Calculated properties

Compound & Space group & Method & Magnetic moment per atom [μB per atom] \\
\hline
Hf4N3Cl2 & #160 & r2SCAN+rVV10 & 0.00 \\